Computed values

the reaction NH3* + O* → NH2* + OH* on Rh(111) precovered with 9.9 O per nm², 1.01 nm² cell; rev-vdW-DF2 (remark: this method missed its lab check on clean surfaces' barriers; the layer rearranges into a higher form than its reference, and a lower one may exist; the search may have missed a lower arrangement of the layer); activation energy E_a (reference: reactants adsorbed separately) 1.31 eV; E_a of the reverse step, with the products adsorbed apart as the reference 0.68 eV; difference in gas-referenced transition-state energy between the covered and clean surfaces (covered − clean) 1.61 eV
CH3CHC(C)O* + O* → CH2CHC(C)O* + OH* step on the (10-15) surface of Ru; r2SCAN+rVV10//rev-vdW-DF2 (remark: the same calculation in rev-vdW-DF2 missed its lab check); activation energy E_a (reference: reactants adsorbed separately) 1.71 eV
C2H4* + O* → CH2CH* + OH* step on the (111) surface of Mo; RPBE//rev-vdW-DF2; activation energy E_a (reference: reactants adsorbed separately) 1.05 eV
the reaction H2* + F* → HF* + H* on Si-terminated tetragonal WSi2(112); rev-vdW-DF2 (remark: this method missed its lab check); activation energy E_a (reference: reactants adsorbed separately) 1.69 eV